DFT results

1. UTiO5 [C2/c], temperature: 1200: PET-OMat corrected by r²SCAN average coefficient of linear thermal expansion between 300 K and 1200 K from MD simulations using a DFT-corrected machine-learning potential 7.3 ppm/K, thermal expansion anisotropy (max − min over the cell axes) from 300 K to 1200 K in MD with a DFT-corrected potential 1.7 ppm/K, magnitude of the average coefficient of linear thermal expansion between 300 and 1200 K 7.3 ppm/K
2. InLiSi2O6 clinopyroxene: PET-MAD corrected by r²SCAN average coefficient of linear thermal expansion between 300 K and 1200 K from MD simulations using a DFT-corrected machine-learning potential 9.1 ppm/K, magnitude of the average coefficient of linear thermal expansion between 300 and 1200 K 9.1 ppm/K, thermal expansion anisotropy (max − min over the cell axes) from 300 K to 1200 K in MD with a DFT-corrected potential 13.4 ppm/K
3. WCsSbO6 [Ima2, no. 46], temperature: 1200: PET-MAD corrected by r²SCAN average coefficient of linear thermal expansion between 300 K and 1200 K from MD simulations using a DFT-corrected machine-learning potential 6.4 ppm/K, magnitude of the average coefficient of linear thermal expansion between 300 and 1200 K 6.4 ppm/K